Calculated properties

| compound | method | remark | migration barrier of the pair of substitutional Ti and a vacancy on Mo sites (along [001]) [eV] | migration barrier of the pair of substitutional Ti and a vacancy on Mo sites (along [1-50]) [eV] | migration barrier of the Ti interstitial or interstitialcy (along [001]) [eV] | migration barrier of the Ti interstitial or interstitialcy (along [1-50]) [eV] |
|---|---|---|---|---|---|---|
| Ti diffusion along the bcc-Mo Σ13 (510)[001] symmetrical tilt grain boundary | r²SCAN | this method missed its lab check | 1.82 | 3.25 | 1.45 | 4.17 |